First-principles data

Within HSE06 ΔSCF on r2SCAN+rVV10 geometries, a surface Al atom (bonded to 2 O and F, and to Cl of the adsorbate; 1.6 Å below the adsorbate-free surface's top heavy atom) beside reacted BCl3 (split into BCl2 (on O) and Cl (on Al)) on amorphous Al₂O₃ with a surface fluorine density of 7.2 nm⁻² (adsorption density 0.90 nm⁻²) (remark: its lab check passed, but had no case like this; one small patch, and a learned potential made the glass; the surface is metastable, as it has a lower form; other products may be lower) is found to have a core-level Al 2p3/2 binding-energy shift (relative to the substrate's own line) of 0.17 eV.